Calculated properties

## Ni(CH2CHCH2)2(ads) → Ni(CH2CHCH2)(CH2CCH2)(ads) + H(ads) on Si-terminated NiSi2(111)
optB88-vdW//rev-vdW-DF2 results
remark: this method puts whole depositions too far uphill
ΔE of reaction with adsorbates at infinite separation: 0.23 eV

## wurtzite GaN (P63mc), Al on Ga's site next to interstitial F, in its lowest form at each charge
hybrid DFT (HSE06) results
remark: not checked against measurements
Ω_rel for q = -1 with EF at the valence-band maximum: 6.1 Å^3
relaxation volume of the defect with charge -1, electron chemical potential at the CBM: 0.0 Å^3
sensitivity of the defect formation energy to biaxial tensile strain in the (001) plane, charge state -1, electron chemical potential at the VBM: -84 meV/%
dE_f/dε for uniaxial stress ∥ [100] (ε > 0 in tension, q = -1, EF = E_VBM, min. over orientations): -39 meV/%
maximum strain derivative of the defect formation energy over orientations, uniaxial tension along [100], charge state -1, Fermi level at the VBM: -23 meV/%

## Rh (Fm-3m), interstitial Br, under 1 bar of Br2, if no compound forms
DFT (r2SCAN) results
remark: not checked against measurements; the small cell strains the interstitial, raising its energy
log10 of the bromine solubility (atoms per host atom) at 100 °C: -100.9
log10 of the bromine solubility (atoms per host atom) at 400 °C: -58.3
log10 of the bromine solubility (atoms per host atom) at 800 °C: -38.5

## cubic Si (Fd-3m, cubic), decohesion at a (111) layer of interstitial hydrogen atoms, 3.9 H per nm² or 1 per 2 primitive cells of the plane, neutral cell, cut between atomic planes 2.36 Å apart
PBEsol on rescaled r2SCAN geometries results
remark: not checked against measurements; may be of another magnetic state; may depend on the slab's thickness; less certain, as the guest may lift the face's reconstruction
relaxed ΔW_sep per H atom (bulk-to-surface E_seg, negative if embrittling): -2.18 eV
change in relaxed work of separation ΔW_sep/W_sep,0 relative to the pure crystal: -48.0 %
ideal work of separation to form two relaxed surfaces: 1.475 J/m2